- CdCrF₆ (space group R-3): DFT-r2SCAN magnetic moment 0.25 Bohr magnetons per atom
- YPaO₄ (space group I4₁/amd): r2SCAN+rVV10 magnetic moment 0.00 Bohr magnetons per atom